With DFT-r2SCAN, we obtain for a complex of Zn at the Ga position and O at the P position in gallium phosphide a metastable (0/−) thermodynamic transition level above the valence band edge of 1.67 eV and a metastable (−/2−) thermodynamic transition level above the valence band edge of 1.63 eV.
With r²SCAN with HSE06 band edges, we obtain for the Ba vacancy in BaZn2Si2O7 (Cmcm, no. 63) (remark: further charges may be stable) a full width at half maximum of the emission band at room temperature for electron capture at charge -1 of 0.78 eV.
Calculations on a H interstitial in titanium orthosilicate (F-43m, no. 216) (in the growth that favours it most) with r²SCAN with HSE06 band edges yield a formation energy ΔEf with the Fermi level at the center of the bandgap of 1.17 eV.
With DFT-r2SCAN, we obtain for a random alloy of V0.75Nb1.25O5 (C2/c) an enthalpy of formation of -2.70 eV/atom.
Calculations on a Ge-on-Ga antisite in Ga2GeO5 (Cmcm, no. 63) (in the growth that favours it most) with r²SCAN with HSE06 band edges (remark: further charges may be stable) yield a defect formation energy of the +1 charge state for EF at the valence band edge of -3.12 eV and a defect formation energy of the -1 charge state for EF at the valence band edge of 6.11 eV.
With DFT-r2SCAN, we obtain for a chemically disordered alloy of NbSbO5 (C2/c, no. 15) an atomic volume of 11.8 Å³/atom.
Calculations on a self-trapped electron in Sr2Al6O11 (Pnnm) with DFT-r2SCAN (remark: no self-trapped carrier was found) yield an EST of 0.00 eV.
Calculations on the (0001) facet of Rb2Pb(SeO4)2 (R-3m, no. 166) (Rb-terminated, with 3 O beneath) with DFT-r2SCAN yield a mean in-plane tensile surface stress of 0.2 N/m.
Calculations on Co at the Cu position in Cu2CdGeTe3S (Cm, no. 8) with r²SCAN+rVV10 with HSE06 band edges (remark: further charges may be stable) yield an unpaired-spin count for q = +1 of 3 and an unpaired-spin count for q = 0 of 2.
With r²SCAN+rVV10 with HSE06 band edges, we obtain for Eu on Hg's site in Cu2HgSiTe3Se (Cm) (in the growth that favours it most) a defect formation energy of the +1 charge state for EF at the valence band edge of 1.63 eV and a defect formation energy of the 0 charge state for EF at the valence band edge of 1.49 eV.
With DFT-r2SCAN, we obtain for the (10-14) facet of calcite calcium carbonate (R-3c, no. 167) (O-terminated, with CaCO beneath, from the bulk band edges) an electron affinity of 0.73 eV.
Calculations on a Te-on-Cd antisite in ordered Cd0.5Zn0.5Te (Cm, no. 8) (site 2a at 0 0 0) with r²SCAN+rVV10 with HSE06 band edges (remark: further charges may be stable) yield an unpaired-spin count for q = +2 of 0.00, an unpaired-spin count for q = +1 of 1, an unpaired-spin count for q = 0 of 0.00 and an unpaired-spin count for q = -2 of 0.00.
Calculations on a random alloy of La0.65Y0.35NbO4 (C2/c) with DFT-HSE06 yield a calculated bandgap of 5.31 eV.
Calculations on an O self-interstitial in karrooite (magnesium dititanate) (Cmcm, no. 63) with r²SCAN with HSE06 band edges (remark: further charges may be stable) yield a (0/2−) thermodynamic transition level above the valence band edge of 3.01 eV and a (0/2−) thermodynamic transition level below the conduction band edge of 1.47 eV.
With r²SCAN+rVV10 with HSE06 band edges, we obtain for In at the Cd position in ordered Mg0.125Cd0.875Te (F-43m, no. 216) (site 4b at 0.5 0.5 0.5, in the growth that favours it most) a defect formation energy of the +1 charge state for EF at the valence band edge of -0.88 eV, a defect formation energy of the 0 charge state for EF at the valence band edge of 0.86 eV and a defect formation energy of the -1 charge state for EF at the valence band edge of 2.65 eV.
With r²SCAN+rVV10 with HSE06 band edges, we obtain for Zn vacancy in Zn2TeSe (I-42d) (in the growth that favours it most) (remark: further charges may be stable) a defect formation energy of the -1 charge state for EF at the valence band edge of 2.25 eV and a defect formation energy of the -2 charge state for EF at the valence band edge of 3.08 eV.
Calculations on an excess electron self-trapped as a small polaron in Sc11Nb3O24 (P1, no. 1) with DFT-r2SCAN yield an EST of 0.76 eV, a trap level below the conduction band edge of 1.56 eV and a structural distortion energy ΔE_dist of 0.80 eV.
With r²SCAN+rVV10 with HSE06 band edges, we obtain for N at the O position in C10H8Cl4O6Pb (C2/c, no. 15) (site 8f at 0.12 0.09 0.71, in equilibrium with the phases into which the crystal would decompose) a defect formation energy of the +1 charge state for EF at the valence band edge of 2.35 eV, a defect formation energy of the 0 charge state for EF at the valence band edge of 3.16 eV and a defect formation energy of the -1 charge state for EF at the valence band edge of 5.09 eV.
With DFT-HSE06, we obtain for F at the O position in CaFe2O4-type strontium indate (site 4c at 0.48 0.25 0.28) (remark: further charges may be stable) a (+/0) thermodynamic transition level above the valence band edge of 3.46 eV and a (+/0) thermodynamic transition level below the conduction band edge of 0.02 eV.
Calculations on the (110) facet of Ag2MgGeS4 (Pmn21, no. 31) (Mg-terminated, with S beneath, from the bulk band edges) with DFT-HSE06 yield an electron affinity of 3.87 eV.
With r²SCAN+rVV10, we obtain for 1T-platinum diselenide a Pt–Se nearest-neighbor distance of 2.51 angstrom.
With DD-RSH-CAM, we obtain for Ca at the Na position in tetragonal sodium borohydride (P42/nmc, no. 137) a (+/0) thermodynamic transition level above the valence band edge of 8.40 eV, a (+/0) thermodynamic transition level below the conduction band edge of 1.55 eV, a (0/−) thermodynamic transition level above the valence band edge of 9.12 eV and a (0/−) thermodynamic transition level below the conduction band edge of 0.83 eV.
With r²SCAN+rVV10, we obtain for the (110) facet of tellurium (C2/m, no. 12) (Te-terminated, with Te and Te beneath) an outward relaxation of surface Te atoms relative to the slab center of -0.01 angstrom.
Calculations on Ba4Ti11O26 (P1, no. 1) with DFT-r2SCAN yield an enthalpy of formation of -3.36 eV/atom.